Simulation summary

We ran r2SCAN on SiC (F-43m, #216) (under hydrostatic tension) and found that its shortest Si-C distance (among the unstrained crystal's neighbours, at the highest stress) is 2.19 Å and its longest Si-C distance (among the unstrained crystal's neighbours, at the highest stress) is 2.19 Å.